Calculated properties

Formula; Symmetry; System; Method; Remark; Result
PdInSn; P3m1, #156; (11-20) facet, thickness t = 5.1 Å; revPBE; doubtful; N(E) within ~0.2 eV of EF 0.647 states/eV per atom
In; -; (001)-oriented film, with a thickness of about 9 Å; DFT-r2SCAN; -; N(E) within ~0.2 eV of EF 0.525 states/eV per atom
CrB-type CaSi; -; (100) facet, thickness t = 13.5 Å; DFT-PBE; -; N(E) within ~0.2 eV of EF 0.513 states/eV per atom
TaWN2; Imm2, #44; (100) facet, thickness t = 5.8 Å; DFT-r2SCAN; -; N(E) within ~0.2 eV of EF 0.590 states/eV per atom
hcp Zr; -; (11-20) facet, thickness t = 8.1 Å; DFT-PBEsol; -; N(E) within ~0.2 eV of EF 1.109 states/eV per atom
Nb2W; Fmmm, #69; -; optB86b-vdW; -; "N(E) within ~0.2 eV of EF 0.885 states/eV per atom; average Fermi velocity 5.785 10⁵ m/s"
delta′-LiAl3; Pm-3m; (111) surface, 9.3 Å film; LDA (VWN); doubtful; N(E) within ~0.2 eV of EF 0.397 states/eV per atom
MnFeNi2; Pmmm; -; DFT (LDA); not the ground state; "N(E) within ~0.2 eV of EF 1.322 states/eV per atom; average Fermi velocity 2.144 10⁵ m/s; spin polarisation in the vicinity of the Fermi level 31.91 %; largest single-site spin moment (m_max) 2.299 μB"
CsSeO4; I4_1/amd, #141; (001) facet, thickness t = 10.9 Å; DFT-PBEsol; -; N(E) within ~0.2 eV of EF 1.372 states/eV per atom
B2 RuTi; Pm-3m; (110) surface, 8.7 Å film; DFT-r2SCAN; -; N(E) within ~0.2 eV of EF 0.635 states/eV per atom
rock salt HfN; Fm-3m, #225; -; r2SCAN+SOC; -; "N(E) within ~0.2 eV of EF 0.286 states/eV per atom; average Fermi velocity 11.22 10⁵ m/s"
BaAu2PbO4; C2/m, #12; (010) facet, thickness t = 9.5 Å; DFT-PBE; doubtful; N(E) within ~0.2 eV of EF 0.397 states/eV per atom